ωB97M-V//r²SCAN+rVV10 gives aniline adsorbed on Si(111), with one OH on each top Si atom (coverage 0.87 per nm², intact) (remark: not checked against measurements; an idealized termination) an E_slab+ads − E_slab − E_ads,free of -0.82 eV.

LAK on r²SCAN geometries gives an O atom (bonded to 3 Ga at 1.82 to 1.93 Å) in Ga₂O₃ in the amorphous state (defect-free, quenched sample 6) (remark: such values missed their lab check; a learned potential made the glass) a C_Q (e²qQ/h) of ¹⁷O of 5.71 MHz.

PBEsol on r²SCAN geometries gives Fe diffusing by the vacancy mechanism in cubic IrAl (Pm3̄m) (on Ir's site, paired with a vacancy of Ir) (remark: not checked against measurements; an upper bound; activation energies built on it missed their lab check) a barrier to long-range 3D migration of 4.67 eV and an E_saddle,max (solute hops) − E_min (solute–vacancy pair) of 3.52 eV.

r²SCAN gives Co at an interstitial site in B-Ta₂O₅ (remark: a lower state may be missing; this charge state isn't settled) a Co local moment for q = +5 (PAW sphere) of 1.09 Bohr magnetons, a Co local moment for q = +4 (PAW sphere) of 0.76 Bohr magnetons, a Co local moment for q = +2 (PAW sphere) of 2.61 Bohr magnetons and a Co local moment for q = +1 (PAW sphere) of 2.00 Bohr magnetons.

HSE gives a substitutional Ca impurity at the Hf site neighboring H at an interstitial site in baddeleyite-type HfO₂ (net spin 1 μB at charge 0 and 0 μB at charge -1) (remark: one charge is never the lowest (negative U); the host also self-traps holes; such energies were too low in their lab check) a vertical optical ionization energy, hole to the valence band, initial charge state 0 of 2.24 eV.

LAK ΔSCF on r²SCAN geometries gives a Ga atom (neighbours O at 1.85, 1.86 and 1.93 Å; H at 1.57 Å; nearest metal Zn at 3.02 Å; 1.57 Å from the defect) at an O vacancy holding two H (charge 0; as two H on metals; the missing O was bonded to 1 Ga and 3 Zn; nearest metals Ga at 1.7 Å, Zn at 2.2 Å, Zn at 2.4 Å, Zn at 2.5 Å and Zn at 3.3 Å) in amorphous Ga-Zn oxide (Ga:Zn = 1:2) (remark: not checked against measurements; a learned potential made the glass; includes a lasting rearrangement of the glass) a gallium 2p core-level binding energy minus its mean value in the film without defects of 0.06 eV.

RPBE//rev-vdW-DF2 gives AlH(CH3) adsorbed on Al/Ni-terminated NiAl(110) precovered with 1.2 iPr-amd per nm² (1.64 nm² cell, iPr-amd: N,N'-diisopropylacetamidinate) (remark: the same calculation in rev-vdW-DF2 missed its lab check on clean surfaces; the clean surface's cell may differ in width) an adsorption energy relative to that on the clean surface (positive = destabilized) of 0.16 eV.

HSE06 on r²SCAN geometries predicts that an O atom (bonded to 1 In and 2 Ga; 3.67 Å from the defect) at interstitial H (charge -1; as H on metal; nearest metals Ga at 1.8 Å, In at 1.9 Å, Ga at 2.8 Å, Ga at 3.0 Å and Zn at 3.2 Å) in amorphous In-Ga-Zn oxide (In:Ga:Zn = 1:4:1) (remark: such values missed their lab check; a learned potential made the glass; usually not the lowest form at this charge) has a C_Q (e²qQ/h) of ¹⁷O of 5.62 MHz.

GGA-PBEsol gives randomly distributed substitutional Nb on Rh sites in cubic Rh (Fm3̄m) (5.8 per 100 lattice sites) a N(EF) of 1.2 states/(eV atom).

PBEsol ΔSCF on r²SCAN+rVV10 geometries predicts that a C atom (in C2H6InO; bonded to 2 H, C and In) of the adsorbed product of the step O-InEt2* + H2O → O-InEt(OH)* + C2H6 (earlier: InEt3 binds at O-H and loses Et as C2H6) on hydroxylated wurtzite ZnO(0001) surface with 5.6 OH per nm² in bridge sites (coverage 0.92 per nm²) (remark: its lab check passed, but had no case like this; the slab has an unscreened polarization field; the slab's own field lowers the top's lines by roughly 0.2 eV against the substrate's; the product may have lower forms) has a C 1s binding energy (referenced to the vacuum level of the adsorbate-free surface, calibrated to one measured line) of 287.86 eV.

r²SCAN+rVV10 gives a C atom (in C8H21N2Sn; bonded to 3 H and N; one of 4 alike) of the adsorbed product of the step O-H* + Sn(tBu)(NMe2)3 → O-Sn(tBu)(NMe2)2* + HNMe2 on SiO₂(101) (α-cristobalite, single SiOH: 4.9 nm⁻²) (coverage 0.61 per nm²) (remark: the product may have lower forms) a minimum bond distance r_min(C–H) of 1.09 angstrom, a max. C-H bond distance of 1.10 angstrom, a bond distance R(C–N) of 1.46 angstrom and a height h above the top non-H atom of the adsorbate-free slab of 1.9 angstrom.

PBEsol on HSE06 geometries gives a substitutional La impurity at the Zr site neighboring H at an interstitial site in zircon-type ZrSiO₄ (charge -1, spin 1/2, about C1 symmetry, nucleus: O with 1 H at 0.99 Å, 1 Si at 1.68 Å, 1 Zr at 2.36 Å and 1 La at 2.57 Å, 2.36 Å from the atom with the most spin) (remark: this charge is never the stable one) an isotropic ¹⁷O hyperfine constant A_iso of 4.95 MHz, a uniaxial hyperfine constant b of the oxygen-17 nucleus (A∥ = a + 2b) of -0.68 MHz and an integrated spin magnetization in the atom's Voronoi volume of 0.022 electrons.

r²SCAN+rVV10 predicts that tetragonal (P42/nmc) HfO2 with Ba on 6.25% of the cation sites and Ta on 12.5% of the cation sites (stress-free, one quasi-random Hf26Ta4Ba2O64 cell) (remark: not checked against measurements; the tetragonal cell is distorted, and is tetragonal only on average) has a K_VRH of 205 GPa and a shear modulus G (VRH) of 71 GPa.

harmonic transition-state theory on RPBE//rev-vdW-DF2 predicts that the reaction Co(iPr-amd)2* → Co(CH3CH(CH2)NC(CH3)NCH(CH3)CH3)(iPr-amd)* + H* on Co/Si-terminated CoSi(100) precovered with 5.1 Cl per nm² (1.56 nm² cell, iPr-amd: N,N'-diisopropylacetamidinate) (remark: the surface itself rearranges; the layer rearranges into a higher form than its reference, and a lower one may exist; may be too fast, as any rise to the separated fragments isn't counted; may be bound too weakly, as this method favours another spin) has a log10 of the reactive sticking probability at 300 °C, assuming no blocking by the layer of -61.7.

r²SCAN gives a substitutional Re impurity at the Al site in luzonite Ga₃AlAs₄ (P4̄3m) (an ordered alloy) (remark: the spin is unsure) a Re local moment for q = -1 (PAW sphere) of 0.45 Bohr magnetons.

r²SCAN ΔSCF predicts that a Zn atom (neighbours O at 1.89, 1.95, 1.96 and 1.96 Å; nearest metal In at 2.91 Å) in amorphous phase of In-Ga-Zn-O with 10:1:1 cation stoichiometry (defect-free, quenched sample 6) (remark: not checked against measurements; a learned potential made the glass) has a zinc 2p core-level binding energy minus its mean value in the film without defects of -0.55 eV.

optB88-vdW on rev-vdW-DF2 geometries gives an ordered monolayer of the sulfonic acid C6H6O3S (R-SO3H → RSO3* + H*, R = phenyl, H* on a surface anion) on uncoated RuO₂(110) substrate (5.1 molecules per nm², 2 per cell) (remark: not checked against measurements; r2SCAN+rVV10's magnetism here may be an artefact; not every molecule is bonded to the surface; without spin, though the layer may be magnetic) an energy change per molecule on reaction of the gas with the uncoated surface (negative if energy is released) of -2.03 eV.

HSE gives the Si dangling bond backed by Si_2O, with added OH, in the interface region of HfSiO₄ on a Si(001) substrate (0.6 Å into the Si from interface 2, the lower (001) face of Si against HfSiO4) (remark: one site in one model; shallow levels aren't counted; a lower structure may be missing) a stable charge state throughout the Si band gap of 0.00 e.

PBEsol on HSE06 geometries predicts that a substitutional Mg impurity at the Zr site neighboring a substitutional Ta impurity at the Zr site in baddeleyite (ZrO₂) (charge 0, spin 1/2, about C1 symmetry, nucleus: O with 2 Zr at 2.02 Å and 1 Mg at 2.12 Å, 2.73 Å from the atom with the most spin) (remark: this charge is never the stable one) has an isotropic ¹⁷O hyperfine constant A_iso of -5.72 MHz, a uniaxial hyperfine constant b of the oxygen-17 nucleus (A∥ = a + 2b) of -12.6 MHz, a quadrupolar coupling constant χ of oxygen-17 of 1.40 MHz and an integrated spin magnetization in the atom's Voronoi volume of 0.081 electrons.

ωB97M-V//r²SCAN+rVV10 predicts that the reaction YI* + F* + HI(g) → YI2* + HF(g) at a top Y atom (originally bonded to 3 O and 3 F) on F-covered bixbyite Y₂O₃(111) with 3.1 F atoms per nm² (1.94 nm² cell) (remark: not checked against measurements; a state may be metastable) has a ΔE of ligand uptake of 0.23 eV.

PBEsol with a finer k-mesh on r²SCAN+rVV10 geometries gives a Pca2_1 Hf₀.₅Zr₀.₅O₂(111) ferroelectric capacitor with Rh(111) electrodes under short-circuit boundary conditions (6 cation planes thick, ordered alloy, fcc Rh strained to fit the film, abrupt single-domain model, polarization counted from cubic fluorite, with 1/2 O removed for each outermost cation at its top interface, polarized toward the top interface) (remark: the same calculation in HSE06 missed its lab check) an electron Schottky barrier height with polarization pointing away from the interface of 1.74 eV, a φBn at the interface where P points from the film into the electrode of 1.62 eV, a Φp (P pointing away from the interface) of 2.29 eV and a p-type Schottky barrier with polarisation pointing towards the interface of 2.41 eV.

HSE gives oxygen vacancy in amorphous In–Hf–O (In:Hf = 5:1) (mean over 5 sites with 3 In + 1 Hf around the O site) (remark: a learned potential made the glass; probably too shallow; leaves out levels buried in the valence band; some of its traps are shallow in r2SCAN, and may ionise in a larger cell) a filled Kohn-Sham defect level relative to the conduction band minimum, charge 0 of -0.99 eV.

GGA-PBEsol gives polar o-HfO₂ with 6.25% of the cations replaced by La and 1.56% of the O sites left vacant as compensation ((001) film at -1% biaxial strain, one quasi-random Hf30La2O63 cell, uniform polarization reversal through the tetragonal structure) (remark: not checked against measurements; the tetragonal structure is distorted) an energy barrier for polarization reversal of 68.6 meV per formula unit, an E_reversed − E_initial (dopants fixed in place) of 43.3 meV per formula unit and a Ps = ΔP/2 along the c axis of 50.4 μC/cm2.

r²SCAN-D4/SMD//B3LYP-D4 with no outer waters gives the electrode reaction [VF₅(OH)]⁻ + H⁺ + e⁻ ⇄ [VF₅(H₂O)]⁻ (aqueous) (remark: the same calculation in ωB97M-V/SMD missed its lab check; the method's mean absolute error on like measurements is 0.26 V) a standard-state reduction potential referenced to SHE of 1.04 V.

LAK on r²SCAN geometries predicts that an In atom (bonded to 5 O; 3.96 Å from the defect) at interstitial H (charge -1; as H on metal; nearest metals In at 1.7 Å, In at 2.5 Å, In at 3.1 Å, In at 3.3 Å and In at 3.4 Å) in amorphous In-Zn oxide (In:Zn = 5:1) (remark: such values missed their lab check, which had only other elements; a learned potential made the glass; usually not the lowest form at this charge; includes a lasting rearrangement of the glass) has a ¹¹⁵In NQCC (C_Q) of 267 MHz.

RPBE on r²SCAN+rVV10 geometries predicts that single Hf atom on unsupported 1H-phase MoSe₂ monolayer with one substitutional O at an upper-face Se site (remark: not checked against measurements; from below, a trap on the path costs more to leave; the highest hop lies on one face, not in the crossing; leaving the opening costs more; this method shows no barrier at that structure) has an Ea for penetration of the sheet from below, from the landing site of -0.05 eV.

DD-r²SCAN predicts that Na at a substitutional site in cubic C (Fd3̄m) (net spin 3 μB at charge 0 and 2 μB at charge -1) (remark: the spin is unsure; such values missed their lab check) has a vertical transition energy for radiative electron capture, initial charge state 0 of 1.97 eV, a Franck-Condon photoionization energy for electron release from charge -1 of 2.26 eV, an Eem for hole capture at q = -1 (vertical, if radiative) of 3.33 eV and a vertical optical ionization energy, hole to the valence band, initial charge state 0 of 3.62 eV.

HSE predicts that B at an interstitial site in β-Si₃N₄ (with the pure elements as reservoirs) (remark: a lower state may be missing; the guest may have taken a host atom's site; not checked against measurements) has an E_form at the VBM (q = -3) of 17.97 eV.

rev-vdW-DF2 predicts that the surface reaction Al(Me-amd)* ⟶ Al* + Me-amd* on a Cu(111) slab (Me-amd: N,N'-dimethylacetamidinate) (remark: this method puts whole depositions too far uphill) has a surface reaction energy ΔE, each adsorbate in its own cell of 1.45 eV.

r²SCAN on HSE06 geometries gives a substitutional C impurity at the O site neighboring a substitutional Zn impurity at the Al site in α-Al₂O₃ (charge -1, spin 1, about C1 symmetry, nucleus: O with 4 Al at 1.84 to 1.97 Å, 2.71 Å from the atom with the most spin) a quadrupolar coupling constant χ of oxygen-17 of 2.04 MHz and an integrated spin magnetization in the atom's Voronoi volume of 0.042 electrons.

optB86b-vdW on r²SCAN geometries gives a substitutional Ni impurity at the Ti site in orthorhombic TiSi₂ (Cmcm) (remark: not checked against measurements) a defect formation energy of dissolved Ni, chemical potentials fixed by bulk Ni and bulk Ti of 2.40 eV.

HSE06 on r²SCAN geometries predicts that an In atom (neighbours O at 2.10, 2.10, 2.13, 2.21 and 2.33 Å; nearest metal In at 2.99 Å; 1.94 Å from the defect) at an O vacancy with one H 3.0 Å away (charge 0; as H on metal; the missing O was bonded to 2 In, 1 Ga and 1 Zn; the metals nearest to the vacant site are In at 1.9 Å, In at 2.0 Å, In at 2.6 Å, In at 2.9 Å and In at 3.4 Å) in amorphous phase of In-Ga-Zn-O with 2:3:1 cation stoichiometry (remark: a learned potential made the glass; the structure isn't a minimum in HSE06; this form is never the stable one in HSE06) has an integrated s spin density within the atom's PAW sphere of 0.035 electrons, a p-electron spin moment of the atom within its PAW sphere of 0.039 electrons and a d spin density integrated over the atom's PAW sphere of 0.011 electrons.